Calculated properties

## Sn2AuCo in P-3m1
r²SCAN results
density of states within about 0.2 eV of the Fermi energy: 0.521 states/eV per atom
mean magnitude of the group velocity on the Fermi surface: 6.754 10⁵ m/s

## ZrNAt in Pmmn
rev-vdW-DF2 results
softest optical mode frequency at q = 0 (negative if unstable): 29.02 cm⁻¹